First-principles data

## HfO2 layer on the (001) surface of silicon, Si atom (bonded to 1 O at 1.66 Å, 1 N at 1.73 Å and 2 Si at 2.33 to 2.37 Å; bonded to the added N; 0.6 Å into the Si from the interface) at a Si dangling bond (backed by two Si and one O) with added NH2 (charge 0; 0.4 Å into the amorphous HfO2 from the interface) in a stack
PBEsol ΔSCF on HSE06 geometries results
remark: atoms' shifts narrowly missed their lab check; one small model of the interface; the frozen core made Si's shifts 12% too large in test molecules
Si 2p chemical shift relative to the same atom in the absence of the defect: 0.21 eV
initial-state Si 2p binding energy shift relative to the same atom in the defect-free structure: 0.13 eV
ΔEB^final(Si 2p), screening term only, vs. the same atom without the defect: 0.08 eV

## CuAu-I ordered In0.5Ga0.5As, silicon-on-indium substitution neighboring an interstitial hydrogen atom, In and Ga in alternate (001) planes (the real alloy is mostly random), charge 0, atom: Si with 1 H at 1.52 Å and 4 As at 2.39 to 2.91 Å, part of the defect
PBEsol ΔSCF on r2SCAN geometries results
remark: such values missed their lab check; one k-point can split like atoms by about 0.3 eV; the frozen core may make Si's shifts 10 to 20% too large
Si 2p XPS chemical shift vs. Si on the Ga site (q = +1): -0.75 eV

## Si3N4 layer on the (001) surface of silicon, Si atom (bonded to 3 N at 1.71 to 1.80 Å and 1 Si at 2.26 Å; 2.3 Å from the defect's centre; 3.6 Å into the amorphous Si3N4 from the interface) at an N vacancy (charge -1; 3.2 Å into the amorphous Si3N4 from the interface) in a stack
PBEsol ΔSCF on HSE06 geometries results
remark: atoms' shifts narrowly missed their lab check; one small model of the interface; the frozen core made Si's shifts 12% too large in test molecules; includes this model's interface dipole
ΔEB(Si 2p) referenced to the mean EB inside the Si without the defect: 1.11 eV
Si 2p ΔBE (initial-state part, ref. mean BE inside the Si without the defect): 0.11 eV
total minus initial-state Si 2p binding energy shift, both relative to the interior average of the defect-free Si: 1.00 eV

## amorphous SiO2 on single-layer MoS2, Si atom (bonded to 3 O at 1.63 to 1.65 Å and 1 Si at 2.43 Å; 1.4 Å from the defect's centre; 7.1 Å into the amorphous SiO2 from the interface) at an O vacancy (charge 0; 7.6 Å into the amorphous SiO2 from the interface) in a stack
PBEsol ΔSCF on HSE06+D3(BJ) geometries results
remark: atoms' shifts narrowly missed their lab check; one small model of the interface; the frozen core made Si's shifts 12% too large in test molecules
Si 2p chemical shift relative to the same atom in the absence of the defect: -0.60 eV
initial-state Si 2p binding energy shift relative to the same atom in the defect-free structure: -0.15 eV
ΔEB^final(Si 2p), screening term only, vs. the same atom without the defect: -0.45 eV

## amorphous SiO2 on amorphous InGaZnO4 (model 2), Si atom (bonded to 4 O at 1.59 to 1.68 Å; 2.3 Å from the defect's centre; 2.5 Å into the amorphous SiO2 from the interface) at interstitial H (charge +1; 2.8 Å into the amorphous SiO2 from the interface) in a stack
HSE06 ΔSCF results
remark: atoms' shifts narrowly missed their lab check; one small model of the interface; the frozen core made Si's shifts 12% too large in test molecules
Si 2p chemical shift relative to the same atom in the absence of the defect: 1.55 eV

## SiO2/4H-SiC stack with (0001) and (000-1) interfaces (model 4), Si atom (bonded to 3 C at 1.84 to 1.87 Å and 1 O at 1.85 Å; bonded to the added O; 3.3 Å into the 4H-SiC from the interface at the Si face (0001) of 4H-SiC) at a regular C-C bond with added O (charge +2; 0.9 Å into the 4H-SiC from the interface at the Si face (0001) of 4H-SiC) in a stack
HSE06 ΔSCF results
remark: atoms' shifts narrowly missed their lab check; one small model of the interface; atoms move off their sites; the passivant doesn't stay bonded at the defect; a bond of the stack has broken; the named bond stays whole, and another breaks; the frozen core made Si's shifts 12% too large in test molecules
Si 2p chemical shift relative to the same atom in the absence of the defect: 1.99 eV

## SiO2 on Si(001) (model 3), Si atom (bonded to 1 H at 1.48 Å and 3 Si at 2.34 to 2.35 Å; bonded to the added H; 5.0 Å into the Si from the interface) at a Si vacancy with added 4 H (charge 0; 3.4 Å into the Si from the interface) in a stack
PBEsol ΔSCF on HSE06 geometries results
remark: atoms' shifts narrowly missed their lab check; one small model of the interface; the frozen core made Si's shifts 12% too large in test molecules
ΔEB(Si 2p) referenced to the mean EB inside the Si without the defect: -0.07 eV
Si 2p ΔBE (initial-state part, ref. mean BE inside the Si without the defect): -0.24 eV
total minus initial-state Si 2p binding energy shift, both relative to the interior average of the defect-free Si: 0.17 eV

## ZrSiO4 [I4_1/amd], fluorine-on-oxygen substitution neighboring an interstitial hydrogen atom, charge 0, atom: Si with 1 H at 1.45 Å, 3 O at 1.64 to 1.65 Å and 1 F at 2.12 Å, 1.5 Å from the defect
HSE06 ΔSCF on r2SCAN geometries results
remark: such values missed their lab check; the frozen core may make Si's shifts 10 to 20% too large
ΔEB(Si 2p) relative to the perfect crystal: -0.46 eV

## orthorhombic Hf0.5Zr0.5O2(100) on amorphous SiO2, Si atom (bonded to 4 O at 1.56 to 1.87 Å; 1.6 Å from the defect's centre; 4.6 Å into the amorphous SiO2 from the interface) at an O vacancy (charge +2; 5.7 Å into the amorphous SiO2 from the interface) in a stack
PBEsol ΔSCF on HSE06 geometries results
remark: atoms' shifts narrowly missed their lab check; one small model of the interface; the alloy is an ordered stand-in; includes a wider rearrangement of the stack; the frozen core made Si's shifts 12% too large in test molecules
Si 2p chemical shift relative to the same atom in the absence of the defect: 1.76 eV
initial-state Si 2p binding energy shift relative to the same atom in the defect-free structure: 1.90 eV
ΔEB^final(Si 2p), screening term only, vs. the same atom without the defect: -0.14 eV

## 4H-SiC [P6_3mc], interstitial iridium atom, 4H polytype, charge +1, atom: Si with 3 C at 1.81 to 2.00 Å and 1 Ir at 2.18 Å, 2.2 Å from the defect
HSE06 ΔSCF on r2SCAN geometries results
remark: such values missed their lab check; the frozen core may make Si's shifts 10 to 20% too large
Si 2p XPS chemical shift vs. the equivalent site in the defect-free crystal: 0.43 eV
Si 2p core-level binding energy shift relative to the average over Si sites in the perfect crystal: 0.41 eV

## Si4O5N2 layer on the (001) surface of silicon, Si atom (bonded to 3 O at 1.59 to 1.78 Å and 1 Si at 2.32 Å; 1.7 Å from the defect's centre; 0.9 Å into the amorphous Si4O5N2 from the interface) at an N vacancy (charge +1; 1.9 Å into the amorphous Si4O5N2 from the interface) in a stack
r2SCAN ΔSCF on HSE06 geometries results
remark: atoms' shifts narrowly missed their lab check; one small model of the interface; atoms move off their sites; the frozen core made Si's shifts 12% too large in test molecules
Si 2p chemical shift relative to the same atom in the absence of the defect: 1.40 eV

## alpha-quartz SiO2 [P3221], interstitial Ir, charge +3, atom: Si with 4 O at 1.56 to 1.71 Å, 2.8 Å from the defect
PBEsol ΔSCF on r2SCAN geometries results
remark: such values missed their lab check; the frozen core may make Si's shifts 10 to 20% too large
ΔEB(Si 2p) relative to the perfect crystal: 3.27 eV